First-principles data

1. Au1 Pt12 Sb3 (space group P4/mmm), Pt-site Fe (site 1 of 5), 1 of 24 replaced: MACE-MPA-0 (machine-learned potential) substitution energy -0.21 eV
2. Cd5 Hg1 Se4 Te2 (space group Cm), Te-site Bi (next to 3 Cd and 1 Hg), 1 of 6 replaced: PBEsol+D3(BJ) (remark: doubtful: it includes the strain energy of another functional's geometry) substitution energy 1.63 eV
3. CdHgTe2 (space group P3m1), Al substituting for Cd (site 3 of 3), 1 in 9: vdW-DF2 (remark: doubtful: it includes the strain energy of another functional's geometry) substitution energy -0.06 eV
4. stannite-type Cu$_{2}$HgSnSe$_{4}$, Cu-site Si, 1 of 8 replaced: HSE06 hybrid DFT (remark: doubtful: it includes the strain energy of another functional's geometry) substitution energy 2.93 eV
5. Al2C (space group P63/mmc), Hg substituting for Al, 1 in 36: optB88-vdW (remark: doubtful: it includes the strain energy of another functional's geometry) substitution energy 2.40 eV
6. Bi2 Mg1 O6 (space group P4$_{2}$/mnm), Bi-site Re, 1 of 8 replaced: r2SCAN+D3(BJ) substitution energy -3.57 eV
7. La1 P1 Rh1 (space group I4$_{1}$md), P-site Sb, 1 of 10 replaced: r2SCAN+SOC (remark: doubtful: it includes the strain energy of another functional's geometry) substitution energy 1.09 eV
8. Ag7 Pd5 Sb1 Sn3 (space group Pm), Ag-site Zn (site 6 of 7), 1 of 14 replaced: r2SCAN meta-GGA substitution energy -0.26 eV
9. AlB2-type niobium diboride, Nb-site Re, 1 of 8 replaced: PET-OMat-S (machine-learned potential) substitution energy 2.77 eV
10. Cu1 P1 S1 (space group Pnma), P-site Se, 1 of 8 replaced: HSE06 hybrid DFT substitution energy 1.36 eV
11. Bi1 Mg1 Rb1 (space group P4/nmm), Bi-site Se, 1 of 8 replaced: PBEsol+D3 (remark: doubtful: it includes the strain energy of another functional's geometry) substitution energy -0.71 eV
12. B20 cobalt monosilicide, Co-site W, 1 of 16 replaced: DFT-LDA (remark: doubtful: it includes the strain energy of another functional's geometry) substitution energy 2.83 eV